DFT results

Compound, Symmetry, Method, Heat of formation [eV atom⁻¹]
La3HfO, Pm-3m, r2SCAN+rVV10, -1.12
scandium telluride (Sc3Te), Cmcm, r2SCAN+rVV10, -0.69
Zr7GeO16, P1, r²SCAN, -3.46
La3Sn4, Cmcm, PBEsol, -0.79
intermetallic Hf3Sn, I4/mmm, BEEF-vdW, -0.21
AgGaTeSe, I212121, r2SCAN+rVV10, -0.39
scandium hafnium oxide (Sc3HfO6), P21/m, r²SCAN, -3.65
half-Heusler TiNiSn, -, r²SCAN, -0.58